compound & system & method & mean bond length from Cu to ammonia [Å] & mean bond length from Cu to water [Å] & number of hydrogen bonds donated to the outer waters & number of hydrogen bonds accepted from the outer waters \\
\hline
[Cu(NH$_3$)$_2$(H$_2$O)$_4$]³⁺ dissolved in water & octahedral, triplet & B3LYP-D4/C-PCM with 12 explicit outer waters & 2.041 & 2.028 & 12 & 1 \\